[DFT-LDA] hexagonal-diamond Ge (P6_3/mmc, no. 194), -0.8% biaxial strain in the (10-10) plane (remark: doubtful: the k-mesh, or the interpolation on it, may be too coarse): lowest optical phonon at the zone centre (negative if imaginary) = 46.21 cm⁻¹
[MACE-MPA-0 (machine-learned potential)] Li2SrTa2Te7 (I4/mmm): lowest optical phonon at the zone centre (negative if imaginary) = -49.64 cm⁻¹